short-circuited W(110)/HfO2(001)/W(110) capacitor with a polar Pca2_1 film, 8 cation planes thick, bcc W strained to fit the film, abrupt single-domain model, polarization counted from cubic fluorite, with 1/2 O removed and 1/2 N added for each outermost cation at its top interface, polarized away from the top interface, at the interface that the polarization points away from
functional: r2SCAN+rVV10
remark: not checked against measurements
Hf(film)–W(electrode) contacts per unit interface area: 29.3 per nm²
closest Hf(film)···W(electrode) contact: 2.86 Å
average Hf(film)–W(electrode) contact distance: 3.50 Å

short-circuited W(110)/Hf0.5Zr0.5O2(001)/W(110) capacitor with a polar Pca2_1 film, 8 cation planes thick, ordered alloy, bcc W strained to fit the film, abrupt single-domain model, polarization counted from cubic fluorite, with Sc in place of all the outermost cations and 1/2 O removed for each outermost cation at its top interface, polarized toward the top interface, at the interface that the polarization points away from
functional: r2SCAN+rVV10
remark: not checked against measurements; the film became distorted at an interface
Hf(film)–W(electrode) contacts per unit interface area: 15.1 per nm²
closest Hf(film)···W(electrode) contact: 2.92 Å
average Hf(film)–W(electrode) contact distance: 3.50 Å